DFT results

Formula, Theory, Result
the insertion of C(OH)2 into H3Si-SiH3, "OrbMol (a learned potential, on PBE0 structures)", insertion TS energy relative to isolated reactants 67.51 kJ/mol; overall reaction energy -130.79 kJ/mol; ΔE_ST of the inserting species 254.15 kJ/mol
insertion BF + H₃C–SiF₃ → H₃C–BF–SiF₃, "OrbMol (a learned potential, on PBE0 structures)", overall reaction energy -158.26 kJ/mol; ΔE_ST of the inserting species 262.59 kJ/mol
"Al diffusion via the O–Si⁴⁺–O path at the SiO₂/Si(111) interface (model A, around site 7, ∠Si–O–Si = 131° and 127°)", PET-MAD (a learned potential), formation energy referenced to the atom in crystalline Si 1.79 eV; energy change ΔE of the diffusion jump -0.0411 eV
"Ga for Si in plane 4 (site 1, with 4 Si as neighbours) at a contact of amorphous Ti0.33Si0.67 on Si, sample 1", HSE06 + spin-orbit coupling, energy of segregation from the bulk -0.363 eV; shift in the Schottky barrier for electrons 0.705 eV
Σ = 11 (332) boundary in molybdenum, PET-MAD (a learned potential), γ_GB 1.78 J/m^2; excess volume 0.170 Å
"Te migration along the O–Si⁴⁺–O path in a-SiO₂ containing an oxygen vacancy under +0.5% strain (around site 105, Si–O–Si angles 144° and 167°)", "HSE06 (CP2K, on relaxed structures, arrangements: 2)", formation energy referenced to the atom in crystalline Si 1.47 eV; energy change ΔE of the diffusion jump -0.639 eV
Σ13(510) Mo grain boundary with S at interstitial site 1, r2SCAN, grain boundary segregation energy per defect -3.07 eV; γ_GB 0.0132 J/m^2; excess volume 0.561 Å; specific grain boundary resistance 0.9751 fΩ m²
oxygen adsorbed on +2.5%-strained Pt(111) with a subsurface Ir layer, PET-MAD (a learned potential), O chemisorption energy at 1/4 ML -2.22 eV; differential O chemisorption energy (1/4 → 1/2 ML) -1.67 eV; oxygen adsorption energy for the coverage step from 1/2 to 1 ML -0.788 eV; ν(O–surface) at 1/4 ML coverage 424 cm^-1